reaction Rh(CH2CHCHCH2)(Cp)* → Rh(CH2CHCHCH2)* + (Cp)* on Rh(111) precovered with 1.9 (Cp) per nm², 1.57 nm² cell
functional: harmonic transition-state theory on optB88-vdW//rev-vdW-DF2
remark: the same calculation in rev-vdW-DF2 missed its lab check on clean surfaces' barriers; no saddle, as the path falls straight to the products; may be too fast, as any rise to the separated fragments isn't counted
log10 of the reactive uptake coefficient at 300 °C, excluding site blocking by the layer: 0.0

surface reaction BH3* → BH2* + H* over Ru(10-15) at a Me-amd coverage of 2.4 per nm², 1.69 nm² cell, Me-amd: N,N'-dimethylacetamidinate
functional: harmonic transition-state theory on rev-vdW-DF2
remark: this method missed its lab check on clean surfaces' barriers; any barrier to entering the layer is left out
log10 of the reactive uptake coefficient at 300 °C, excluding site blocking by the layer: 0.0

the reaction Ir(CH2CHCH2)3* → Ir(CH2CHCH2)2* + CH2CHCH2* on Ir(211) precovered with 7.7 CO per nm², 1.82 nm² cell
functional: harmonic transition-state theory on rev-vdW-DF2
remark: this method missed its lab check on clean surfaces' barriers; any barrier to entering the layer is left out; may be too fast, as any rise to the separated fragments isn't counted
log10 of the reactive uptake coefficient at 300 °C, excluding site blocking by the layer: 0.0

dissociation of adsorbed Nb(CH3)3Cl2 into adsorbed Nb(CH2)(CH3)2Cl2 and H on the I-covered, Si-terminated NbSi2(10-12) surface (5.2 I nm⁻²), 1.53 nm² cell
functional: harmonic transition-state theory on RPBE//rev-vdW-DF2
remark: may be too fast, as any rise to the separated fragments isn't counted
log10 of the reactive uptake coefficient at 300 °C, excluding site blocking by the layer: -23.5

reaction CoCp(CO)2* → Co(CO)2* + (Cp)* on Si-terminated CoSi2(111) precovered with 6.1 Co per nm², 1.49 nm² cell
functional: harmonic transition-state theory on RPBE//rev-vdW-DF2
remark: may be too fast, as any rise to the separated fragments isn't counted; DFT didn't follow the whole path
base-10 logarithm of the reactive sticking coefficient at 300 °C: -0.1

MoF5–F bond-breaking step MoF6* → MoF5* + F* on Si-terminated Mo3Si(110) with 3.0 N(CH3)2 nm⁻² preadsorbed, 1.35 nm² cell
functional: harmonic transition-state theory on rev-vdW-DF2
remark: this method missed its lab check on clean surfaces' barriers; the layer rearranges into a higher form than its reference, and a lower one may exist; any barrier to entering the layer is left out; may be too fast, as any rise to the separated fragments isn't counted
log10 of the reactive uptake coefficient at 300 °C, excluding site blocking by the layer: 0.0

reaction AlH3(N(CH3)3)* → AlH2(N(CH3)3)* + H* on Al-terminated γ-TiAl(110) precovered with 8.8 CH3 per nm², 1.37 nm² cell
functional: harmonic transition-state theory on optB88-vdW//rev-vdW-DF2
remark: the same calculation in rev-vdW-DF2 missed its lab check on clean surfaces' barriers; the surface itself rearranges; counts from the reactant's rearranged layer; the search may have missed a lower arrangement of the layer; may include a further rebuilding of the surface; the layer is metastable; may be too fast, as any rise to the separated fragments isn't counted
log10 of the reactive uptake coefficient at 300 °C, excluding site blocking by the layer: -0.1

SiH3CH3* → SiH2CH3* + H* on Co/Si-terminated CoSi(100) with 6.8 preadsorbed CH3 per nm², 1.17 nm² cell
functional: harmonic transition-state theory on optB88-vdW//rev-vdW-DF2
remark: the same calculation in rev-vdW-DF2 missed its lab check on clean surfaces' barriers; the layer rearranges into a higher form than its reference, and a lower one may exist; any barrier to entering the layer is left out
log10 of the reactive uptake coefficient at 300 °C, excluding site blocking by the layer: -1.6

MoF6(ads) → MoF5(ads) + F(ads) on Mo(321) at a CO precoverage of 7.2 nm⁻², 1.11 nm² cell
functional: harmonic transition-state theory on rev-vdW-DF2
remark: this method missed its lab check on clean surfaces' barriers; the layer rearranges into a higher form than its reference, and a lower one may exist; may be too fast, as any rise to the separated fragments isn't counted
log10 of the reactive uptake coefficient at 300 °C, excluding site blocking by the layer: 0.0

the reaction Al(EtCp)(CH3)2* → Al(EtCp)(CH3)* + CH3* on Al-terminated Ni2Al3(10-11)
functional: harmonic transition-state theory on r2SCAN+rVV10//rev-vdW-DF2
remark: the same calculation in rev-vdW-DF2 missed its lab check on barriers; the saddle has no imaginary mode on a rigid slab; the saddle is mainly another motion than the bond's breaking; further bonds break past the saddle
base-10 logarithm of the reactive sticking coefficient at 300 °C: 0.0

dissociation of adsorbed Si3H8 into adsorbed SiH3SiHSiH3 and H on the F-covered, Si-terminated TaSi2(10-12) surface (15.7 F nm⁻²), 1.53 nm² cell
functional: harmonic transition-state theory on optB88-vdW//rev-vdW-DF2
remark: the same calculation in rev-vdW-DF2 missed its lab check on clean surfaces' barriers; the layer has a lower arrangement that the search missed; the surface itself rearranges; counts from the reactant's rearranged layer; the top may be too high, as its layer is in a higher form than the reactant's; the search may have missed a lower arrangement of the layer; may include a further rebuilding of the surface
log10 of the reactive uptake coefficient at 300 °C, excluding site blocking by the layer: -11.7

reaction Mo(N(CH3)2)4* → Mo(CH3NCH2)(N(CH3)2)3* + H* on Si-terminated tetragonal MoSi2(112) precovered with 4.8 I per nm², 1.65 nm² cell
functional: harmonic transition-state theory on rev-vdW-DF2
remark: this method missed its lab check on clean surfaces' barriers; the layer rearranges into a higher form than its reference, and a lower one may exist; any barrier to entering the layer is left out; may be too fast, as any rise to the separated fragments isn't counted
log10 of the reactive uptake coefficient at 300 °C, excluding site blocking by the layer: -2.9

reaction HCl* → Cl* + H* on Si-terminated tetragonal WSi2(112) precovered with 8.0 Cl per nm², 1.24 nm² cell
functional: harmonic transition-state theory on RPBE//rev-vdW-DF2
remark: the layer has a lower arrangement that the search missed; the surface itself rearranges; counts from the reactant's rearranged layer; may include a further rebuilding of the surface
log10 of the reactive uptake coefficient at 300 °C, excluding site blocking by the layer: -11.4

SiCl3–H bond-breaking step SiHCl3* → SiCl3* + H* on Si-terminated NiSi2(111) with 5.2 CH2CHCH2 nm⁻² preadsorbed, 1.15 nm² cell
functional: harmonic transition-state theory on rev-vdW-DF2
remark: this method missed its lab check on clean surfaces' barriers; the layer has a lower arrangement that the search missed; the surface itself rearranges; the search may have missed a lower arrangement of the layer; no saddle was found on the path; may be too fast, as any rise to the separated fragments isn't counted
log10 of the reactive uptake coefficient at 300 °C, excluding site blocking by the layer: -7.0

reaction SiH3N(CH3)2* → N(CH3)2* + SiH3* on Si-terminated C54-TiSi2(111) precovered with 10.3 Cl per nm², 1.36 nm² cell
functional: harmonic transition-state theory on rev-vdW-DF2
remark: this method missed its lab check on clean surfaces' barriers; the layer has a lower arrangement that the search missed; the barrier may be too high, as the path starts above the reactants' lowest state; the surface itself rearranges; counts from the reactant's rearranged layer; the top may be too high, as its layer is in a higher form than the reactant's; may include a further rebuilding of the surface; DFT didn't follow the whole path; may be too fast, as any rise to the separated fragments isn't counted
log10 of the reactive uptake coefficient at 300 °C, excluding site blocking by the layer: -26.9

the reaction Ru(chd)(CO)3* → Ru(CO)3* + chd* on Al-terminated RuAl(100) precovered with 1.2 chd per nm², 1.61 nm² cell, chd: 1,3-cyclohexadiene
functional: harmonic transition-state theory on RPBE//rev-vdW-DF2
remark: a lower path may have been missed; any barrier to entering the layer is left out; DFT didn't follow the whole path; may be too fast, as any rise to the separated fragments isn't counted
log10 of the reactive uptake coefficient at 300 °C, excluding site blocking by the layer: -16.4

reaction Si3H8* → SiH3SiH2* + SiH3* on Ni-terminated δ-Ni2Si(100) (axes b < a < c) precovered with 5.7 Cl per nm², 1.05 nm² cell
functional: harmonic transition-state theory on rev-vdW-DF2
remark: this method missed its lab check on clean surfaces' barriers; only an estimate, as no saddle converged
log10 of the reactive uptake coefficient at 300 °C, excluding site blocking by the layer: -0.1

the reaction AlH3(N(CH3)3)* → AlH2(N(CH3)3)* + H* on Al-terminated Al3Ti(110) precovered with 7.1 Br per nm², 1.4 nm² cell
functional: harmonic transition-state theory on r2SCAN+rVV10//rev-vdW-DF2
remark: the same calculation in rev-vdW-DF2 missed its lab check on clean surfaces' barriers; the layer has a lower arrangement that the search missed; the surface itself rearranges; the layer rearranges into a higher form than its reference, and a lower one may exist; the search may have missed a lower arrangement of the layer; may include a further rebuilding of the surface; may be too fast, as any rise to the separated fragments isn't counted
log10 of the reactive uptake coefficient at 300 °C, excluding site blocking by the layer: 0.0

IrCl(CO)3* → Ir(CO)3* + Cl* on an IrAl(110) slab (Al/Ir-terminated) with a preadsorbed Cl coverage of 5.9 nm⁻², 1.02 nm² cell
functional: harmonic transition-state theory on RPBE//rev-vdW-DF2
remark: the layer rearranges into a higher form than its reference, and a lower one may exist; the barrier may be far too high, as the top wasn't joined to the reactant; no saddle, as the path falls straight to the products; may be too fast, as any rise to the separated fragments isn't counted
log10 of the reactive uptake coefficient at 300 °C, excluding site blocking by the layer: -11.8

SiH3N(CH3)2* → N(CH3)2* + SiH3* on the (111) face of NiSi, Ni/Si-terminated, with 1.9 Cp nm⁻² preadsorbed, 1.54 nm² cell
functional: harmonic transition-state theory on optB88-vdW//rev-vdW-DF2
remark: the same calculation in rev-vdW-DF2 missed its lab check on clean surfaces' barriers; a lower path, on which other bonds change too, may exist; any barrier to entering the layer is left out; may be too fast, as any rise to the separated fragments isn't counted
log10 of the reactive uptake coefficient at 300 °C, excluding site blocking by the layer: -2.9

reaction Sc(MeCp)3* → Sc(MeCp)2* + (MeCp)* on Al/Sc-terminated Al3Sc(111) precovered with 2.0 (MeCp) per nm², 2.03 nm² cell
functional: harmonic transition-state theory on optB88-vdW//rev-vdW-DF2
remark: the same calculation in rev-vdW-DF2 missed its lab check on clean surfaces' barriers; the barrier may be too high, as the path starts above the reactants' lowest state; the surface itself rearranges; the layer rearranges into a higher form than its reference, and a lower one may exist; any barrier to entering the layer is left out; no saddle, and the path may rise further; may be too fast, as any rise to the separated fragments isn't counted
log10 of the reactive uptake coefficient at 300 °C, excluding site blocking by the layer: -0.8

reaction Ni(CH2CHCH2)(Cp)* → Ni(Cp)* + CH2CHCH2* on Al/Ni-terminated NiAl(110) precovered with 22.4 Ni per nm², 0.94 nm² cell
functional: harmonic transition-state theory on r2SCAN+rVV10//rev-vdW-DF2
remark: the same calculation in rev-vdW-DF2 missed its lab check on clean surfaces' barriers; the surface itself rearranges; may include the slab's own magnetism; the layer rearranges into a higher form than its reference, and a lower one may exist; only an estimate, as no saddle converged; may be too fast, as any rise to the separated fragments isn't counted
base-10 logarithm of the reactive sticking coefficient at 300 °C: 0.0

reaction Cu(P(CH3)3)(Cp)* → Cu(cyclo[CCHCHCHCH])(P(CH3)3)* + H* on Al-terminated θ-CuAl2(001) precovered with 6.6 CH3 per nm², 1.83 nm² cell
functional: harmonic transition-state theory on r2SCAN+rVV10//rev-vdW-DF2
remark: the same calculation in rev-vdW-DF2 missed its lab check on clean surfaces' barriers; the layer rearranges into a higher form than its reference, and a lower one may exist; may be too fast, as any rise to the separated fragments isn't counted
log10 of the reactive uptake coefficient at 300 °C, excluding site blocking by the layer: -10.0

reaction RhF6* → RhF5* + F* on Si-terminated MnP-type RhSi(011) (axes b < a < c) precovered with 10.1 F per nm², 1.58 nm² cell
functional: harmonic transition-state theory on r2SCAN+rVV10//rev-vdW-DF2
remark: the same calculation in rev-vdW-DF2 missed its lab check on clean surfaces' barriers; the layer has a lower arrangement that the search missed; the saddle has no imaginary mode on a rigid slab; a structure isn't fully relaxed; the surface itself rearranges; the layer rearranges into a higher form than its reference, and a lower one may exist; may include a further rebuilding of the surface; any barrier to entering the layer is left out; may be too fast, as any rise to the separated fragments isn't counted
log10 of the reactive uptake coefficient at 300 °C, excluding site blocking by the layer: 0.0